Calculations on orthorhombic Nb₁₂Ga₃Ge [Pmmm, #47] with r2SCAN yield a Vzz(Ge) of -0.38 ×10²¹ V/m², a germanium electric field gradient (EFG) asymmetry parameter of 0.45, a modulus of the germanium nuclear quadrupole coupling e²Qq/h of 1.80 MHz and a maximum germanium nuclear quadrupole resonance (NQR) frequency of 0.294 MHz.
With r2SCAN, we obtain for ZrO(SeO4) [C2/c] an E above hull of 65 meV atom⁻¹, a cohesive energy Ec of 5.09 eV/atom and a theoretical density of 4.00 g/cm3.
With r2SCAN, we obtain for rhombohedral SnNb₂O₆ (tin niobate) [R3, #146] a density of states effective mass for electrons of 19 m_0, a conduction band effective density of states Nc at room temperature of 2.1e+21 cm^-3, an energy of the next conduction band above the lowest one of 0.33 eV, a hole effective mass of 3.4 m_0, a density of states effective mass of holes of 13 m_0 and a NV (300 K) of 1.1e+21 cm^-3.
Calculations on triclinic CaCo₂(PO₄)₂ [P1̄, #2] with HSE06 yield a size of the largest magnetic moment inside any cobalt atomic sphere of 2.56 Bohr magnetons.
With r2SCAN, we obtain for YHfCo2 [P4/mmm] a distance between the nearest hafnium and cobalt atoms of 2.72 Å and a distance between the nearest yttrium and cobalt atoms of 2.95 Å.
With r2SCAN, we obtain for trigonal K₂CoAgH₆ [P3̄m1, #164] a density of states effective mass for electrons of 1.8 m_0, a conduction band effective density of states Nc at room temperature of 6.3e+19 cm^-3, an energy of the next conduction band above the lowest one of 0.64 eV, a hole effective mass of 15 m_0, a density of states effective mass of holes of 36 m_0 and a NV (300 K) of 5.4e+21 cm^-3.
Calculations on tetragonal HfZr₂Zn₂ [P4/mbm, #127] with r2SCAN yield a cohesive energy Ec including the spin-orbit interaction of 4.21 eV/atom.
With r2SCAN+rVV10, we obtain for C12H25Cl3CuN4 [R3] a magnetization of 0.031 T.
With r2SCAN shifted to the HSE06 gap, we obtain for hexagonal LaF₃ (lanthanum fluoride) [P6₃/mmc, #194] an optical absorption edge at 1 μm⁻¹ (direct transitions only) of 9.62 eV, a theoretical optical absorption onset relative to Eg of 0.16 eV, an optical absorption edge at 10 μm⁻¹ (direct transitions only) of 9.86 eV, an α_dir(589 nm) of 0.00 per μm and an ideal PCE at 0.5 μm absorber thickness (direct transitions only) of 0.0 %.
Calculations on C18H34B2FeN2 [P-1] with HSE06 yield a theoretical energy gap of 4.81 eV.
With r2SCAN, we obtain for cubic Sr₂ZnRhO₆ [Fm3̄m, #225] a modulus of the zinc nuclear quadrupole coupling e²Qq/h of 0.289 MHz, a maximum zinc nuclear quadrupole resonance (NQR) frequency of 0.087 MHz, a Vzz(Rh) of -0.025 ×10²¹ V/m², a rhodium electric field gradient (EFG) asymmetry parameter of 0.00, a Vzz(O) of 9.48 ×10²¹ V/m² and an oxygen electric field gradient (EFG) asymmetry parameter of 0.00.
With r2SCAN, we obtain for rhombohedral Y₃Ir₈Zn [R3m, #160] an average volume of yttrium atoms by Bader partitioning of 13.8 Å³, an average volume of iridium atoms by Bader partitioning of 19.3 Å³ and an average volume of zinc atoms by Bader partitioning of 13.5 Å³.
With r2SCAN+rVV10 shifted to the HSE06 gap, we obtain for KS2 [I-42d] a n(0) of 1.98, an optical dielectric constant of 3.91, a refractive index at 589 nm of 2.07, a birefringence Δn at long wavelengths of 0.197, a Δn(589 nm) of 0.241 and a Vd of 13.
With r2SCAN, we obtain for triclinic BaAgCd₂F₈ [P1̄, #2] a theoretical energy gap of 1.31 eV.
With r2SCAN, we obtain for rhombohedral Ti₃Cr₈Al [R3m, #160] a hyperbolic bandwidth of 0.00 eV and a ⟨ε2^inter⟩ (800–2500 nm) of 54.
Calculations on triclinic WRh₄Pt₇ [P1̄, #2] with r2SCAN yield a tungsten 5d occupation number per atom of 4.7, a centroid of the occupied W 5d PDOS (EF = 0) of -3.84 eV, a rhodium 4d occupation number per atom of 8.2, a centroid of the occupied Rh 4d PDOS (EF = 0) of -2.78 eV, a platinum 5d occupation number per atom of 8.9 and a centroid of the occupied Pt 5d PDOS (EF = 0) of -3.89 eV.
With r2SCAN, we obtain for tetragonal La₅GaAl₂ [I4/mcm, #140] (remark: metallic, and in good metals electrons carry most of the heat) a K/μ of 1.97, a longitudinal acoustic velocity of 3.56 km s⁻¹, a transverse sound velocity of 1.96 km s⁻¹, an average sound velocity of 2.18 km s⁻¹, a Debye temperature of 209 K and a theoretical minimum κL of 0.43 W/(m·K).
Calculations on orthorhombic Cu₂SiS₃ [Cmc2₁, #36] with r2SCAN yield a ΔE(VB1–VB2) of 0.28 eV.
With r2SCAN+U, we obtain for triclinic La₂CoRuO₈ [P1̄, #2] a total magnetic moment per atom of 0.00 μB per atom.
Calculations on tetragonal V₁₄MoRh [P4/mmm, #123] with r2SCAN yield a DOS(EF) of 1.29 per eV per atom.
Calculations on Cs2LaNpS4 [P-3m1] with r2SCAN+rVV10 yield a density of states effective mass for electrons of 0.74 m_0, a conduction band effective density of states Nc at room temperature of 1.6e+19 cm^-3, a separation between the lowest conduction band and the next one of the same spin of 0.31 eV, an energy of the opposite-spin conduction band minimum above the CBM of 0.15 eV, a hole effective mass of 1.8 m_0 and a density of states effective mass of holes of 1.5 m_0.
With HSE06, we obtain for monoclinic CsKGeTeS₂ [C2/m, #12] a theoretical direct band gap of 2.64 eV, a theoretical SOC-corrected band gap of 2.32 eV and a theoretical direct gap Eg,dir with spin-orbit coupling included of 2.46 eV.
With r2SCAN+U+rVV10 shifted to the HSE06 gap, we obtain for monoclinic HfTiI₆ [C2/m, #12] a real part of the refractive index for E ∥ c at 589 nm of 2.03, a nb(589 nm) of 2.39 and a refractive index na at 589 nm of 2.39.
Calculations on orthorhombic ZnNiCoO(PO₄)₂ [Pnma, #62] with r2SCAN+U yield a hole effective mass along b of 2.0 m_0, a mh* (∥ a) of 9.2 m_0 and an effective hole mass along the crystallographic c axis of 12 m_0.
With r2SCAN, we obtain for recoil-free γ-ray resonance absorption by iridium-193 in tetragonal TaNbIr₂ [P4/mmm, #123] an isomer shift at Ir nuclei with respect to a metallic Ir absorber of 1.01 mm/s.
Calculations on monoclinic Zr₂Fe₂Si₂C [C2/m, #12] with r2SCAN yield a bulk modulus K of 168 GPa.
With r2SCAN, we obtain for orthorhombic Hf₂NiZn₃ [Pmm2, #25] a DOS(EF) of 0.73 per eV per atom.
With r2SCAN, we obtain for orthorhombic LaIrZn₂ [Cmcm, #63] a mean atomic volume of 19.8 A^3/atom.
Calculations on monoclinic BaCaB₂O₅ [P2₁/c, #14] with r2SCAN yield a bandgap pressure coefficient αP of 110 meV/GPa, a theoretical band gap volume deformation potential of -7.40 eV, a theoretical direct band gap deformation potential ∂Eg,dir/∂ln V of -7.40 eV and a bulk modulus of elasticity of 67.0 GPa.
With r2SCAN, we obtain for orthorhombic Sr₂Pd₅As₄ [Fmmm, #69] a DOS(EF) of 0.40 per eV per atom.
With r2SCAN, we obtain for RhCuAl2 [Cmme] a DOS(EF) of 0.081 per eV per atom.
Calculations on trigonal CoPtF₆ [P3̄1c, #163] with r2SCAN+U yield an unsigned on-site spin magnetic moment (Co, w/ SOC) of 2.64 Bohr magnetons and a spin contribution to the total magnetic moment with SOC of 2.99 μB per formula unit.